DFT results

- Ti4ZnGa11 in P4mm: DFT (r2SCAN) real dielectric function ε1(633 nm) 11, imaginary permittivity ε″ at 633 nm 29
- RuRhPdPt in P4mm: DFT (r2SCAN) real dielectric function ε1(633 nm) -30, imaginary permittivity ε″ at 633 nm 30
- HfGeAs in P4/nmm: DFT (r2SCAN) real dielectric function ε1(633 nm) 8.3, imaginary permittivity ε″ at 633 nm 15
- Bi3InAu4Ba2 in P-4m2: r2SCAN+rVV10 real dielectric function ε1(633 nm) 0.03, imaginary permittivity ε″ at 633 nm 19